Compound  Space group  System  Functional  Remark  Result
HI(ads) → H(ads) + I(ads) over Mo(110) at 2.9 nm⁻² (CH$_{3}$)$_{3}$CN precoverage  -  cell cross-section 1.75 nm^2  harmonic transition-state theory on r²SCAN+rVV10//rev-vdW-DF2  the same calculation in rev-vdW-DF2 missed its lab check on clean surfaces' barriers; the saddle is mainly another motion than the bond's breaking  log10 k$_{f}$(200 °C) in s⁻¹ 11.2; log10 k$_{f}$(300 °C) in s⁻¹ 11.4; log10 k$_{f}$(400 °C) in s⁻¹ 11.6; log10 k$_{b}$ (s⁻¹ per site, unit coverages) at 300 °C -12.8
hydroxylated monoclinic ZrO$_{2}$($\bar{1}$11) surface (4.5 bridging OH/nm²)  -  surface Zr atom (bonded to 6 O, and to N of the adsorbate; 1.6 Å below the adsorbate-free surface's top heavy atom) beside intact adsorbed NF3, adsorbed at an areal density of 0.75/nm²  r²SCAN ΔSCF on r²SCAN+rVV10 geometries  its lab check passed, but had no case like this; at best metastable, as a reacted form is lower; less sure for a transition metal in a compound  Zr 3d5/2 relative binding energy (substrate line set to zero) -0.23 eV; Zr 3d5/2 core-level shift excluding final-state screening, relative to the same line of the substrate -0.35 eV; final-state contribution to the Zr 3d5/2 core-level shift relative to the substrate peak 0.12 eV
monoclinic HfO$_{2}$  P2$_{1}$/c, #14  lanthanum–zirconium defect pair (La$_{\mathrm{Hf}}$–Zr$_{\mathrm{Hf}}$), charge 0, spin 1/2, about C1 symmetry, nucleus: Hf with 7 O at 2.03 to 2.22 Å, 3.12 Å from the atom with the most spin  HSE  -  Voronoi atomic spin population ρ -0.004 electrons; d-orbital spin population in the atom's PAW sphere -0.003 electrons
zinc-blende SiGe  -  vacancy–vacancy defect pair (V$_{\mathrm{Ge}}$–V$_{\mathrm{Ge}}$), ordered-alloy cell, N↑ − N↓ equivalent to 1 μB with defect charge -1 and 0 μB with defect charge -2  HSE06 + one-dimensional multiphonon theory  the same atoms are lower as another defect; from an extrapolated curve; such values missed their lab check badly, and real capture can be far faster  direct non-radiative multiphonon capture cross-section for electrons at room temperature, defect initially in charge state -1 4.2e-17 cm²; direct non-radiative multiphonon capture cross-section for electrons at 150 K, defect initially in charge state -1 7.5e-18 cm²; direct non-radiative multiphonon capture cross-section for electrons at 450 K, defect initially in charge state -1 7.7e-17 cm²; electron capture coefficient C$_{n}$ at room temperature by direct multiphonon capture, initial charge state -1 8.6e-10 cm³/s; activation energy of the electron capture cross-section near 300 K, charge state -1 0.05 eV